First-principles data

Calculations on the sublimation Zn2(C5Me5)2(s) → Zn2(C5Me5)2(g) (2 formula units per primitive cell of the P1̄ molecular crystal) with rev-vdW-DF2 (remark: this method missed its lab check on differences between like compounds; probably too high, as the crystal has no thermal expansion or disorder; a very soft mode may overstate the entropy and pressure) yield an entropy of sublimation at 298 K and 1 bar of 256 J/(mol K). With rev-vdW-DF2, we obtain for solid Cu(thd)2 (molecular crystal, space group P21/c, 2 formula units per primitive cell) (remark: this method missed its lab check on differences between like compounds; probably too high, as the crystal has no thermal expansion or disorder; a very soft mode may overstate the entropy and pressure) an entropy of sublimation at 298 K and 1 bar of 276 J/(mol K). Calculations on solid C4H16B2N2 (SMILES C[N+]1(C)[BH2-][N+](C)(C)[BH2-]1) (crystal of discrete molecules packed in P1̄, 1 f.u. in the primitive cell) with rev-vdW-DF2 (remark: this method missed its lab check on differences between like compounds; probably too high, as the crystal has no thermal expansion or disorder) yield an entropy of sublimation at 298 K and 1 bar of 182 J/(mol K). Calculations on Sn(NO₃)₄ in the solid state (4 formula units per primitive cell of the P21/c molecular crystal) with rev-vdW-DF2 (remark: this method missed its lab check on differences between like compounds; probably too high, as the crystal has no thermal expansion or disorder) yield an entropy of sublimation at 298 K and 1 bar of 205 J/(mol K).